At the r²SCAN+rVV10 level, SrZrSbAsO8 in Cm shows a conduction-band effective mass of 0.61 m0.